Computed values

ωB97M-V//ωB97X-D3(BJ) run on gaseous OPh, name: phenoxyl radical finished: C 2p weight in the excess-electron MO of the relaxed anion = 66 %, O 2p weight in the excess-electron MO of the relaxed anion = 33 %, root-mean-square radius of the excess electron's orbital at the optimized anion geometry = 2.1 Å